Calculated properties

amorphous InGaZnO4 of low density (5.53 g/cm³), O atom (bonded to 1 In and 2 Ga; 2.67 Å from the defect) at an O vacancy holding two H (charge 0; as two H on metals; the missing O was bonded to 2 In, 1 Ga and 1 Zn; nearest metals Ga at 1.7 Å, Zn at 2.1 Å, In at 2.5 Å, In at 2.8 Å and Ga at 2.9 Å) / HSE06 on r²SCAN geometries (remark: such values missed their lab check; a learned potential made the glass) / ¹⁷O NMR quadrupolar coupling parameter C_Q: 5.86 MHz